Simulation summary

According to hybrid DFT (HSE06), GeB2O5 (space group P21/c, monoclinic) has a theoretical smallest direct gap of 5.74 eV, a theoretical Eg^SOC of 5.71 eV, a theoretical density of 3.95 g/cm³ and a decomposition energy (negative if stable) of 134 meV per atom.
According to hybrid DFT (HSE06), CsI2Cl5 (space group P-1, triclinic) has a theoretical smallest direct gap of 2.61 eV and a theoretical Eg^SOC of 2.47 eV.
According to hybrid DFT (HSE06), lutetium tantalate (space group P2/c, monoclinic) has a theoretical smallest direct gap of 6.17 eV, a theoretical Eg^SOC of 6.02 eV, a theoretical density of 9.39 g/cm³ and a decomposition energy (negative if stable) of -60 meV per atom. When LuTaO4 (phase not stated) is measured, the density is 9.75 g/cm³.
According to hybrid DFT (HSE06), MoBO3 (space group P-62c) has a theoretical smallest direct gap of 3.78 eV.
At the hybrid DFT (HSE06) level, (NH4)3Pb3BiTe4F4 (space group P3m1) shows a theoretical smallest direct gap of 0.56 eV.
At the hybrid DFT (HSE06) level, ZnRb2SiTe4 (space group I-42m, tetragonal) shows a theoretical smallest direct gap of 2.13 eV, a theoretical Eg^SOC of 1.68 eV, a theoretical density of 4.61 g/cm³ and a decomposition energy (negative if stable) of 19 meV per atom.
According to hybrid DFT (HSE06), TcLaNa2O6 (space group P21, monoclinic) has a theoretical smallest direct gap of 2.64 eV and a theoretical Eg^SOC of 2.56 eV.
At the hybrid DFT (HSE06) level, Bi2Si2O7 (space group P21/c, monoclinic) shows a theoretical smallest direct gap of 5.07 eV.
According to hybrid DFT (HSE06), Bi2In2RbCs5As2 (space group C2/m, monoclinic) has a theoretical smallest direct gap of 0.94 eV and a theoretical Eg^SOC of 0.60 eV.
According to hybrid DFT (HSE06), Hf4Cr3Cs2Si3O24 (space group C2, monoclinic) has a theoretical smallest direct gap of 2.77 eV.
At the hybrid DFT (HSE06) level, Mn5Sc2S8 (space group I-4m2) shows a theoretical smallest direct gap of 3.06 eV.
At the hybrid DFT (HSE06) level, trirutile VTa2O6 shows a theoretical smallest direct gap of 1.63 eV, a theoretical Eg^SOC of 1.62 eV, a theoretical density of 8.11 g/cm³ and a decomposition energy (negative if stable) of -45 meV per atom.
According to hybrid DFT (HSE06), barium hexafluoropalladate (space group R-3m, rhombohedral) has a theoretical smallest direct gap of 4.36 eV.
At the r²SCAN0 level, ZrTm2O5 (space group C2/m, monoclinic) (remark: 4f levels left out) shows a theoretical smallest direct gap of 6.88 eV.
At the hybrid DFT (HSE06) level, Ga5CsTe8 (space group I-4m2, tetragonal) shows a theoretical smallest direct gap of 1.45 eV.
According to hybrid DFT (HSE06), DyWN3 (space group Pna21) (remark: 4f levels left out) has a theoretical smallest direct gap of 2.22 eV.